formula  space group  system  theory  result
NaZnNi2O4  C2/m  compare: mixture  DFT-LDA  volume in LDA 9.00 Å³ per atom; formation energy in LDA -1.262 eV per atom; largest moment on an atom in LDA 1.15 μB
Bi2SnTe2  P-3m1  compare: elements  DFT-LDA  volume in LDA 31.95 Å³ per atom; formation energy in LDA -0.182 eV per atom